RuIrTe6 [No. 2] by r2SCAN+rVV10 => colour CIELAB (L*) 76, colour CIELAB (a*) -1, colour CIELAB (b*) -5, colour CIELAB (C*) 5
CaLaPd5As2 [No. 123] by r2SCAN => plasma frequency 3.49 eV, rms Fermi velocity 6.29 ×10⁵ m/s, resistivity times mean free path 26.5 ×10⁻¹⁶ Ω m², lowest plasma frequency 2.71 eV, highest plasma frequency 3.83 eV, resistivity times mean free path along best axis 22.5 ×10⁻¹⁶ Ω m²
ordered IrGa0.25Al0.75 [No. 123] by r2SCAN => bulk modulus 251 GPa
Rh5Zn2SnB2 [No. 127] by r2SCAN => plasma frequency 2.74 eV, rms Fermi velocity 4.00 ×10⁵ m/s, resistivity times mean free path 30.5 ×10⁻¹⁶ Ω m², lowest plasma frequency 2.34 eV, highest plasma frequency 3.41 eV, resistivity times mean free path along best axis 21.3 ×10⁻¹⁶ Ω m²
C16H12N4S2 [No. 2] by r2SCAN+rVV10 => mean Bader basin volume (C) 10.0 Å³, mean Bader basin volume (H) 5.4 Å³, mean Bader basin volume (N) 15.3 Å³, mean Bader basin volume (S) 32.1 Å³
C10H16ClN [No. 4] by r2SCAN+rVV10 => theoretical least direct gap 4.66 eV
Li2Pb(OH)6 [No. 14] by r2SCAN => energy above hull 0.0 meV/atom, cohesive energy 3.76 eV/atom, density 4.00 g/cm³, formation energy with spin-orbit coupling -1.276 eV/atom
BaIr2Ga2 [No. 139] by r2SCAN => wavelength (dip in reflectance) 470 nm, reflectance (dip in reflectance) 45 %
KNaCeSe3 [No. 11] by r2SCAN+rVV10 => volume 28.4 Å³ per atom
Sc2TiZnC [No. 123] by r2SCAN => mean Bader charge (Sc) 1.54 e, mean Bader charge (Ti) 1.21 e, mean Bader charge (Zn) -1.94 e, mean Bader charge (C) -2.35 e
Sc2Ir5Si3 [No. 36] by r2SCAN => nearest neighbours (Ir–Si) 2.33 Å, nearest neighbours (Sc–Si) 2.67 Å, nearest neighbours (Sc–Ir) 2.80 Å
Hf2MnCu [No. 123] by r2SCAN => states at Fermi level with spin-orbit coupling 0.66 per eV per atom, cohesive energy with spin-orbit coupling 4.89 eV/atom
K2SrU2O7 [I4/mmm] by HSE06 => sizes of the largest moments within atomic spheres (U) 0.83 μB
NaBaLaH6 [No. 143] by r2SCAN => mean Bader basin volume (Na) 10.6 Å³, mean Bader basin volume (Ba) 26.2 Å³, mean Bader basin volume (La) 21.9 Å³, mean Bader basin volume (H) 13.0 Å³
In3Se [Imma] by r2SCAN+rVV10 => states at the Fermi level per eV per atom of its element (In 5s) 0.085, states at the Fermi level per eV per atom of its element (In 5p) 0.35, states at the Fermi level per eV per atom of its element (Se 4p) 0.17
Ba6SbP3 [P21/m] by r2SCAN+rVV10 => mean Bader basin volume (Ba) 32.9 Å³, mean Bader basin volume (Sb) 58.2 Å³, mean Bader basin volume (P) 47.3 Å³